Computed values

Crystal; Symmetry; Case; Functional; Result
Ti4Pb2C2O; P-3m1; -; r2SCAN; average volume per atom 15.2 Å³/atom
tetragonal Sr₂MnTiO₆; P4/mmm; -; PBEsol; magnetization M 0.00 Bohr magnetons per atom
In4GaAs5; R3m; (10-11) surface; r2SCAN+rVV10; E_surf 0.88 J m⁻²
trigonal InAlTeO₆; P-31c; -; DD-r2SCANH with spin-orbit coupling; computed bandgap energy 5.38 eV